First-principles data

[CHGNet 0.3.0 (machine-learned potential)] Ba3FeRuO8 [R3m] (remark: doubtful: the cell and its end members may not have kept one structure): mixing enthalpy with respect to R-3m Ba3Fe2O8 and R-3m Ba3Ru2O8 = -81.32 meV per atom